First-principles data

When the reaction Hf-N + H2 → Hf-H + H-N of one molecule with one Hf-N bond in Hf2Si2O5N2 in the amorphous state (at one 2.05 Å bond picked for a low product, with the attacked Hf bonded to 3 N and 3 O, and the leaving N to 1 Si and 2 Hf at angles of 116° and 130° to the bond, with the molecule beside it, before it reacts) is calculated with r2SCAN+rVV10 (remark: a learned potential made the glass), the distance between the attacked Hf and the leaving N is 2.07 Å, the distance between the attacked Hf and the attacking H of the molecule is 2.32 Å, the distance of the transferred hydrogen from the incoming molecule's attacking hydrogen is 0.76 Å and the N(leaving)–H(transferred) distance is 2.76 Å.